{"compound": "clean tungsten (110) surface", "system": "reaction MoO2Cl2 → MoOCl2* + O* (dissociative adsorption), slab model with a 1.13 nm² lateral cell", "method": "r²SCAN+rVV10", "ZPE correction to the adsorption energy of the unreacted adsorbed state [eV]": 0.00}
{"compound": "CoSi", "space_group": "P213", "system": "free-standing 0.76 nm thick (111) film, 12 atomic layers, unlike faces with the top one Co-terminated and cut 0.71 Å above the next Si layer, with 3 H atoms/nm² adsorbed in an ordered layer on the top face, 300 K, current along [1-21]", "method": "r2SCAN", "remark": "not checked against measurements; magnetic here, unlike the bulk, perhaps spuriously; functionals differ widely on its moments; very sensitive to the Fermi level", "ballistic conductance per unit width G/W [G₀/nm]": 0.618, "Sharvin conductance per unit area [×10¹⁵ S/m²]": 0.0631, "conductance per unit cross section relative to bulk in the ballistic limit": 0.949, "conductivity ratio σ/σ_bulk assuming equal, constant relaxation times": 1.05, "majority-spin fraction of the ballistic conductance [%]": 99, "ballistic conductance relative to the clean film along the same crystal direction": 0.348}
{"compound": "hexagonal lanthanum oxide", "system": "Sb_{La} defect, M_tot = 1 μ_B at q = -1, M_tot = 0 μ_B at q = -2, metastable state at q = -2", "method": "HSE06", "remark": "one charge is never the lowest (negative U); the host also self-traps holes; from an extrapolated curve; such barriers missed their lab check, and real ones can be far lower", "classical thermal barrier for hole capture from the 1D configuration-coordinate model, starting charge state -2 [eV]": 2.34}
{"compound": "amorphous In-Ga-Zn oxide (In:Ga:Zn = 4:1:1)", "system": "O atom (bonded to 2 In and 1 Zn; to 3 In and 2 Zn without the defect; 3.03 Å from the defect) at an O vacancy (charge +2; the missing O was bonded to 2 In and 1 Zn; nearest metals In at 2.3 Å, Zn at 2.4 Å, In at 2.6 Å, Zn at 2.9 Å and In at 3.1 Å)", "method": "r2SCAN", "remark": "not checked against measurements; a learned potential made the glass; without the cell's charged background, about 0.2 eV higher per unit of positive charge; with the core hole its sign may differ", "initial-state chemical shift of the O 1s binding energy from its mean in the defect-free film [eV]": -0.22, "O 1s BE shift (initial state only, same atom, defective minus pristine) [eV]": 0.25}
{"compound": "4H-SiC", "space_group": "P63mc", "system": "Ta on Si's site, 4H polytype, charge -1, spin 1, on the quasi-cubic site of Si, about C3v symmetry, nucleus: C with 4 Si at 1.88 Å, 4.22 Å from the atom with the most spin, mean of 6 alike", "method": "HSE06", "isotropic ¹³C hyperfine coupling constant [MHz]": 7.36, "¹³C anisotropic hyperfine parameter b (A∥ = a + 2b) [MHz]": 0.47, "Voronoi atomic spin population ρ [electrons]": 0.011, "net s-electron spin within the atom's projector augmented-wave sphere [electrons]": 0.002, "site-projected net spin of p character (PAW sphere) [electrons]": 0.004}
{"compound": "hydrogen interstitial defect in a-In-Nb-O, In/Nb = 5/1", "system": "site-averaged", "method": "DD-PBE0", "remark": "a learned potential made the glass; not checked against measurements; single trapped electrons weren't searched, and may be lower in hybrids", "+1/-1 charge-state transition level measured downward from the CBM (non-hydride configurations excluded at -1) [eV]": -0.50}
{"compound": "theta-alumina", "system": "v_{Al}-mediated Be_{Al} diffusion, path: the lowest for long-range travel along one line, charge -4", "method": "HSE06", "remark": "the pair may not be bound; a rival form or path lies close; not checked against measurements", "lowest principal value of the elastic dipole difference, saddle point minus orientation-averaged ground state (positive = expansive) [eV]": -4.1, "intermediate principal component of the activation elastic dipole, saddle point minus orientation-averaged ground state (positive if it expands the crystal) [eV]": -0.7, "largest eigenvalue of ΔPij = Pij(saddle) − ⟨Pij(ground state)⟩ averaged over orientations (positive for lattice expansion) [eV]": 25.1}
{"compound": "gallium arsenide", "system": "H_{i}-B_{Ga} complex, charge +1, Cs symmetry, local vibrational mode: the 5th highest of 6, shared by the defect's B and H", "method": "r2SCAN", "remark": "the structure may be metastable in r2SCAN", "harmonic frequency shift on replacing the defect's hydrogen with deuterium [cm-1]": -84.2, "harmonic frequency ratio r = ω(H)/ω(D) for deuterium substitution of the defect's hydrogen": 1.218, "change in harmonic wavenumber when the defect's boron-11 atom is replaced by boron-10 [cm-1]": 13.4}
{"compound": "the aqueous cleavage of the Si-C bond of SiF3-C2H5 (a cluster model of a low-k film, as made or after a plasma) by acid hydrolysis with H3O⁺", "system": "3 further explicit waters, etchant at 1 mol/L, associative path", "method": "LC-ωPBE-D3(BJ)/SMD//B3LYP-D4", "remark": "this method missed its lab check; probably too high, as the hydronium must stay beside the bond", "activation free energy at 25 °C (largest rise from the reactants or any earlier minimum) [kJ mol⁻¹]": 179.7, "log10 of the pseudo-first-order Eyring rate constant per bond in s⁻¹ at 25 °C and 1 mol/L etchant": -18.7}
{"compound": "F/Nb(110) with 19.6 F atoms nm⁻² adsorbed on the originally clean surface", "system": "periodic surface cell, 0.92 nm² in area", "method": "RPBE//r²SCAN+rVV10", "remark": "a rebuilt layer, which a real surface needn't reach; r2SCAN+rVV10 missed its lab check on level shifts", "surface work function [eV]": 5.52, "change in surface work function compared with the surface before modification [eV]": 1.14}
{"compound": "monoclinic ZrO2", "space_group": "P21/c", "system": "Y on Zr's site, charge 0, spin 1/2, about C1 symmetry, nucleus: O with 3 Zr at 2.06 to 2.18 Å, 2.68 Å from the atom with the most spin", "method": "r²SCAN on HSE06 geometries", "remark": "a lower, rearranged state exists; in a test radical the isotropic part was over 25% off the all-electron value", "isotropic ¹⁷O hyperfine constant A_iso [MHz]": -14.1, "¹⁷O anisotropic hfi parameter (A∥ − a)/2 [MHz]": -13.8}
{"compound": "Q³ α-cristobalite SiO2(101) surface (4.9 SiOH nm⁻²)", "system": "band of the O-H stretch of hydrogen-bonded OH bonded to Si (the higher in wavenumber of 2 such; one mode per cell) at the reacting site before the step Sn-O-H* + HfCl4 → Sn-O-HfCl3* + HCl (earlier: SnCl4 binds at O-H and loses Cl as HCl, then H2O replaces the grafted group's Cl with OH, releasing HCl (three times)), computational cell 1.6 nm² in area", "method": "PBEsol", "remark": "such values missed their lab check in r2SCAN+rVV10", "harmonic frequency [cm-1]": 3196}
{"compound": "rhombohedral lanthanum aluminate", "system": "H_{i}-v_{Al} complex, charge -2, C1 symmetry, local vibrational mode: the only one, mainly a stretch of O-H", "method": "RPBE at r²SCAN's lattice", "remark": "the structure changed as it relaxed", "harmonic vibrational frequency [cm-1]": 3403}
{"compound": "elementary step BHF2* + * → BHF* + F* on Rh(100)", "method": "RPBE//rev-vdW-DF2", "remark": "the path may rise further; only an estimate, as no saddle converged; further bonds break past the saddle; the top lies below the separated reactants or products", "activation energy from the adsorbed reactant [eV]": 0.07, "ETS relative to the gas-phase reactant [eV]": 0.11}
{"compound": "Ga-Zn-O in the amorphous phase (Ga:Zn at. ratio 1:1)", "system": "O atom (bonded to 2 Ga and 2 Zn; 3.57 Å from the defect) at an O vacancy holding two H (charge +2; as one H on metal and a hydroxyl; the missing O was bonded to 2 Ga and 1 Zn; nearest metals Ga at 1.5 Å, Zn at 2.4 Å, Ga at 2.5 Å, Zn at 3.1 Å and Zn at 3.3 Å)", "method": "r2SCAN", "remark": "not checked against measurements; a learned potential made the glass; without the cell's charged background, about 0.2 eV higher per unit of positive charge; with the core hole its sign may differ", "initial-state chemical shift of the O 1s binding energy from its mean in the defect-free film [eV]": 0.41, "O 1s BE shift (initial state only, same atom, defective minus pristine) [eV]": 0.05}
{"compound": "monoclinic HfO2", "space_group": "P21/c", "system": "S on O's site next to a vacancy of O, charge -1, spin 1/2, on the O site with 3 Hf at a mean 2.08 Å and the O site with 3 Hf at a mean 2.08 Å, about C1 symmetry, nucleus: S with 4 Hf at 2.37 to 3.03 Å and 1 O at 2.72 Å, part of the defect, 2.37 Å from the atom with the most spin", "method": "HSE06", "remark": "this charge is never the stable one; the isotropic part lacks core polarization", "³³S Fermi contact hyperfine coupling [MHz]": -3.18, "³³S axial hyperfine coupling constant b (where A∥ = a + 2b) [MHz]": 0.68}
{"compound": "β-PbF2 (111) surface", "system": "reaction Pb(HCOO)* + F* → Pb vacancy + PbF(HCOO)(g) at a top Pb atom (originally bonded to 7 F), periodic surface cell, 1.35 nm² in area", "method": "HSE06-D3(BJ)//r²SCAN+rVV10", "remark": "not checked against measurements; may include a rearrangement of the surface; the vacancy's form may be peculiar to r2SCAN+rVV10", "desorption energy (E_des) of the etch product [eV]": 2.72}
{"compound": "intermediate in the gas-phase ligand-exchange reaction Ti(CH3)Cl3 + AlH(CH3)2 → TiH(CH3)Cl2 + Al(CH3)2Cl", "system": "on the singlet surface, new bonds made with the old ones still present", "method": "PW6B95-D3(BJ)//ωB97X-D3(BJ)", "remark": "not checked against measurements", "298 K enthalpy referenced to the isolated reactants [kJ mol⁻¹]": -92.4}
{"compound": "amorphous InGaZnO_x (In/Ga/Zn molar ratio 3/1/1)", "system": "In atom (bonded to 5 O; 2.58 Å from the defect) at an O vacancy holding one H (charge -1; as H on metal; the missing O was bonded to 3 In and 1 Ga; nearest metals Ga at 1.6 Å, In at 1.8 Å, In at 2.3 Å, In at 2.7 Å and In at 3.4 Å)", "method": "HSE06 on r²SCAN geometries", "remark": "such values missed their lab check, which had only other elements; a learned potential made the glass; metals trap two of the electrons, and in HSE06 such forms are almost never as stable as charge +1", "¹¹⁵In quadrupole coupling C_Q (eQV_zz/h) [MHz]": -115}
{"compound": "the first transition state in the aqueous cleavage of the Si-N bond of Si(NH2)2-NH in the ring Si(NH2)2NH(SiH2NH)3 (a cluster model of silicon nitride) by water (helped by H3PO4)", "system": "3 further explicit waters, etchant at 1 mol/L, associative path; at this point: Si-O forms", "method": "B3LYP-D4/C-PCM", "Si(central)–N(leaving) bond length [angstrom]": 1.698, "imaginary-mode frequency νi (magnitude) [cm-1]": 48, "interatomic distance r(Si-O) for the developing bond [angstrom]": 3.027, "∠(incoming group···central atom–leaving group) [degrees]": 84}
{"compound": "an adlayer of Al(CH3) on Ir(100)", "system": "1.19 nm² cell", "method": "RPBE//rev-vdW-DF2", "remark": "not checked against measurements; a forced packing, past saturation", "adsorbate formation energy averaged over the layer, 10.9 nm⁻², with chemical potentials set by Al(s), CH4(g) and H2(g) [eV]": -0.76, "adsorbate formation energy averaged over the layer, 11.8 nm⁻², with chemical potentials set by Al(s), CH4(g) and H2(g) [eV]": -0.39, "adsorbate formation energy averaged over the layer, 13.4 nm⁻², with chemical potentials set by Al(s), CH4(g) and H2(g) [eV]": 0.35}
{"compound": "NiCl2(10-14) slab with one more NiCl2 unit", "system": "reaction NiH2* → NiH2(g) at the added Ni atom (originally bonded to 4 Cl), periodic surface cell, 1.44 nm² in area", "method": "ωB97M-V//r²SCAN+rVV10", "remark": "not checked against measurements; a state may be metastable; another spin state is close in energy", "desorption energy (E_des) of the etch product [eV]": 2.00}
{"compound": "amorphous Ga-Zn oxide (Ga:Zn = 2:1)", "system": "Zn atom (bonded to 4 O; 2.88 Å from the defect) at an O vacancy (charge +2; the missing O was bonded to 3 Ga; nearest metals Ga at 2.3 Å, Ga at 2.4 Å, Ga at 2.7 Å, Zn at 2.9 Å and Ga at 3.1 Å)", "method": "LAK on r²SCAN geometries", "remark": "such values missed their lab check; a learned potential made the glass; includes a lasting rearrangement of the glass", "nuclear quadrupole coupling constant C_Q of ⁶⁷Zn [MHz]": 16.0}
{"compound": "palladium cluster (n = 2) on a bare InP(110) substrate", "system": "most stable isomer identified, with any surface reaction", "method": "HSE06+D3(BJ)//r²SCAN+rVV10", "remark": "the same calculation in r2SCAN+rVV10 missed its lab check; an atom lies within the surface; includes the cost of raising sunken adatoms to the surface; it reacts with the surface, and a lower structure may well be missing", "Eb/n relative to isolated adatoms (positive = attractive) [eV]": 0.08}